Simulation summary

With r2SCAN+rVV10, we obtain for the reaction O-H* + B(NMe2)3 → O-B(NMe2)2* + HNMe2 (first ligand exchange) on α-cristobalite SiO₂(101) surface with 4.9 single silanol groups/nm² (calculated in a cell of 1.63 square nanometers) a saddle-point distance R(H···N) of the bond formed in the reaction of 1.02 Å, a saddle-point distance R(B···O) of the bond formed in the reaction of 2.19 Å, a TS bond length of the scissile O-H bond of 2.25 Å and a TS bond length of the scissile B-N bond of 1.60 Å.

Calculations on a scandium–fluorine defect pair (Sc_Mg–F_O) in magnesium oxide (MgO) (most stable configuration of each charge state) with HSE06 hybrid DFT (remark: the pair may not be bound; not checked against measurements) yield a (2+/+) charge transition level above the VBM of 5.53 eV, a pressure dependence of the (+2/+1) level above E_V, d(E_T − E_V)/dP of -2 meV/GPa and a d(E_C − E_T)/dp, +2/+1 level of 66 meV/GPa.

Calculations on an F-decorated N dangling bond with two Si neighbours near the interface of Si₃N₄ on the polar surfaces of GaN (1.8 Å deep in a-Si₃N₄ on N-face GaN (000-1), interface 2) with TASK (remark: one site in one model; a lower structure may be missing; the passivant doesn't stay bonded at the defect; the defect moves or rebonds away from this site; the same calculation in HSE06 missed its lab check) yield a -1/-2 trap level above the GaN valence band edge of 1.37 eV.

With G0W0@ωB97X-D3(BJ)//ωB97X-D3(BJ), we obtain for gaseous AlMe2(OMe) (name: methoxodimethylaluminium) a negative of the energy of occupied level 1 relative to vacuum, counted from the highest, degenerate levels grouped of 10.1 eV.

With HSE06 on r2SCAN geometries, we obtain for an O atom (bonded to 1 In, 1 Ga and 1 Zn; 3.39 Å from the defect) at an O vacancy holding one H (charge -1; as H on metal; the missing O was bonded to 3 In; nearest metals In at 1.7 Å, In at 1.8 Å, In at 2.2 Å, Zn at 3.1 Å and In at 3.2 Å) in amorphous InGaZnO₄ (remark: such values missed their lab check; a learned potential made the glass; it may ionize in a larger cell; metals trap two of the electrons, and in HSE06 such forms are almost never as stable as charge +1) a ¹⁷O NMR quadrupolar coupling parameter C_Q of 4.50 MHz.

Calculations on diffusion of the interstitial B along the Σ3 (112)[1-10] symmetric tilt grain boundary in L12 Al3Sc with DFT (PBEsol) (remark: not checked against measurements) yield an activation energy for migration along [1-10] of 1.33 eV.

Calculations on interstitial Fe in HfO2 (space group Pca21) with G0W0@r2SCAN + r2SCAN relaxation energies (remark: a lower state may be missing; less sure for a partly filled d or f shell; the host's gap may be too narrow; not converged with the cell's size; not checked against measurements) yield a (3+/2+) charge transition level above the VBM of 2.34 eV and a (−/2−) charge transition level above the VBM of 5.46 eV.

Calculations on B on Si's site next to Mg on Si's site in 4H-SiC (space group P63mc) (on the quasi-cubic site of Si and the quasi-cubic site of Si, net spin 2 μB at charge -1 and 1 μB at charge -2) with r2SCAN meta-GGA (remark: the spin is unsure; such barriers missed their lab check, and real ones can be far lower) yield an E_b (Marcus), hole capture, q = -2 of 0.31 eV.

Calculations on a C atom (in C2H3O2; bonded to 2 O and C) of reacted acetic acid (split into C2H3O2 (on Si) and H (on N)) on clean β-Si₃N₄(10-10) slab (coverage 0.76 × 10¹⁴ cm⁻²) with r2SCAN ΔSCF on r2SCAN+rVV10 geometries (remark: not checked against measurements; other products may be lower; less sure, as electrons probably drifted into a level that the hole pulls down) yield a C 1s binding energy shift relative to C bonded to 2 O and C in gas-phase AcOH of -0.59 eV and a final-state contribution to the C 1s core-level shift relative to C bonded to 2 O and C in gas-phase AcOH of -3.97 eV.

Calculations on interstitial O in non-crystalline In-Zn oxide of metal ratio In:Zn = 5:1 (at a site where it rests at charge 0 as a peroxide ion, with O bonded to Zn at 1.98 Å, Zn at 2.05 Å, In at 2.22 Å, and O bonded to Zn at 2.01 Å, In at 2.42 Å, In at 2.44 Å) with HSE06 hybrid DFT (remark: a learned potential made the glass; not checked against measurements, and a related check on crystals missed; a single hole may be bound too weakly; one site in one model; includes a lasting rearrangement of the glass; a lower form of another sort isn't counted) yield a (−/2−) charge transition level below the CBM of 1.05 eV and a (−/2−) charge transition level above the VBM of 0.86 eV.

Calculations on surface-mediated loss of the CH₂C(CH)CH₂ ligand, Ru(CH₂C(CH)CH₂)* → Ru* + CH₂C(CH)CH₂*, on Al/Ru-terminated RuAl(110) with RPBE//rev-vdW-DF2 (remark: the barrier may be far too high, as the path may not begin at the reactant's lowest pose) yield a forward barrier E_a,fwd, referenced to the adsorbed reactant of 1.09 eV.

Calculations on an O atom (bonded to 2 Ga and 1 Zn at 1.84 to 1.93 Å) in a-GaZnO (Ga:Zn = 5:1) (quenched, defect-free, sample ID 4) with r2SCAN meta-GGA (remark: such values missed their lab check; a learned potential made the glass) yield a ¹⁷O NMR quadrupolar coupling parameter C_Q of 5.19 MHz and an EFG tensor asymmetry of 0.27.

Calculations on As on O's site in alpha-Al2O3 (space group R-3c) (neutral, 1 unpaired electron) with HSE06 hybrid DFT yield an on-site spring constant k_min of arsenic in the most compliant direction of 9.7 eV/Å², an on-site force constant of As along the intermediate principal axis of 29.3 eV/Å² and an on-site force constant of As along the stiffest direction of 41.1 eV/Å².

With r2SCAN+rVV10, we obtain for polar orthorhombic (Pca21) Hf₀.₅Zr₀.₅O₂ with Tb on 18.8% of the cation sites and compensating vacancies on 4.69% of the O sites (zero stress, one Hf₁₃Zr₁₃Tb₆O₆₁ special quasirandom structure (SQS)) (remark: the polar phase is strongly distorted; a more distorted form of the stress-free polar phase is lower) an average Bader charge of Tb of 2.20 e, an average Bader charge of Hf of 2.72 e, an average Bader charge of Zr of 2.67 e and an average Bader charge of O of -1.37 e.

With r2SCAN on r2SCAN+rVV10 geometries, we obtain for a free-standing (001) slab of monoclinic (P21/c) Hf₀.₅Zr₀.₅O₂ with 6 cation layers (Hf and Zr in alternate planes, 2×1 cell, bare, doped with 1 La for Hf and 1 interstitial H per 53 Å² cell, dopants in the outermost cation layer at the face with the lower vacuum level before doping) (remark: not checked against measurements) a dopant solution energy (H₂O and hexagonal La₂O₃ consumed, monoclinic HfO₂ formed) of -2.233 eV per La and a vacuum-level step of the doped film minus that of the undoped film (each as the originally higher-level face minus the other) of 0.55 eV.

Calculations on antipolar orthorhombic (Pbca) HfO2 with Ce on 12.5% of the cation sites (clamped to the polar phase's (111) plane at -2% biaxial strain, in its own lowest orientation, one quasi-random Hf28Ce4O64 cell) with r2SCAN+rVV10 yield an average Bader charge of Ce of 2.41 e, an average Bader charge of Hf of 2.73 e and an average Bader charge of O of -1.34 e.

Calculations on interstitial O near the a-HfO₂/a-InGaZn₄O₇ interface (0.1 Å from interface 2 on the amorphous HfO₂ side, bonded to 1 O when charged +2 and to 2 Hf + 1 In when charged -2, E_F at the valence-band top of amorphous InGaZn₄O₇, relative to molecular O₂) with HISS (remark: one site in one model; the defect moves or rebonds away from this site; its depth differs with its charge; not checked against measurements) yield a formation energy of the -1 charge state of 3.87 eV.

With r2SCAN+rVV10, we obtain for AlN in the flat-layer P6_3/mmc-type hexagonal structure (planarity imposed), with Mg on 8.33% and Ti on 8.33% of cation sites (ε_xx = ε_yy = +3% referred to the wurtzite phase's (0001) plane, one SQS realization, Al₄₀Mg₄Ti₄N₄₈) (remark: not checked against measurements) a unit-cell edge length a of 3.241 Å and a c-axis lattice parameter of 4.267 Å.

Calculations on the reaction TaF5* → TaF4* + F* on Al-terminated Al3Ta(110) precovered with 17.9 Ta per nm² (1.4 nm² cell) with rev-vdW-DF2 (remark: this method missed its lab check on clean surfaces' barriers) yield an apparent activation energy relative to the gas-phase reactant of -4.33 eV and a transition-state energy relative to that on the clean surface, both referenced to the gas phase of -2.23 eV.

With PBEsol ΔSCF on r2SCAN geometries, we obtain for an O atom (bonded to 1 Si at 1.66 Å and 3 W at 2.12 to 2.34 Å; 2.8 Å from the defect's centre; 1.5 Å outside the electrode's outer plane) at interstitial O (1.2 Å outside the electrode's outer plane) in a stack of W(110)/amorphous SiO₂/W(110) with an excess of 1.8 O atoms nm⁻² (remark: atoms' shifts narrowly missed their lab check; one small model of the interface; the stack has a lower, rebuilt form; the oxide's binding energies are probably too high) an O 1s BE (vs. E_F, calibrated to one measured line) of 532.11 eV.

Calculations on an O atom (bonded to 4 Al at 1.81 to 2.11 Å; 3.9 Å into the amorphous Al2O3 from the interface) in a stack of amorphous Al₂O₃ with an amorphous HfO₂ overlayer with PBEsol ΔSCF on HSE06 geometries (remark: atoms' shifts narrowly missed their lab check; one small model of the interface) yield an O 1s chemical shift from the average binding energy in the bulk-like region of the amorphous Al₂O₃ of 0.60 eV, an O 1s XPS shift (initial-state part, referenced to the average peak position inside the amorphous Al₂O₃ film) of 0.58 eV and a ΔBE(O 1s) from final-state screening (vs. a-Al₂O₃ interior average) of 0.02 eV.

With rev-vdW-DF2, we obtain for CH₂OH on CO-precovered Ru(10-15) (8.9 CO/nm²) (1.35 nm² of surface per periodic cell) (remark: this method missed its lab check on clean surfaces; the search may have missed a lower arrangement of the layer) a formation energy relative to CH₄(g), H₂O(g) and H₂(g) of 0.76 eV and an adsorption energy difference from the bare surface (positive if weaker) of 0.41 eV.

Calculations on InN (space group P63mc) (wurtzite structure, in shear on (10-10) along [-12-10], other stresses relaxed) with DFT (PBEsol) yield a Cauchy shear stress at 21% shear strain of 8.55 GPa, a Cauchy shear stress at 24.5% shear strain of 8.75 GPa, a Cauchy shear stress at 26.2% shear strain of 8.64 GPa and a Cauchy shear stress at 28% shear strain of 8.28 GPa.

With harmonic transition-state theory on rev-vdW-DF2, we obtain for the reaction NH3* + Cl* → NH2* + HCl* on Al/Cu-terminated θ-CuAl2(101) (remark: this method missed its lab check on barriers) a log10 of the site-normalized forward rate constant in s⁻¹ at unit coverages, 200 °C of -0.7, a log10 of the site-normalized forward rate constant in s⁻¹ at unit coverages, 300 °C of 1.7, a log10 of the site-normalized forward rate constant in s⁻¹ at unit coverages, 400 °C of 3.4 and a log10 of the backward rate constant in site⁻¹ s⁻¹ at 300 °C and unit coverages of 10.6.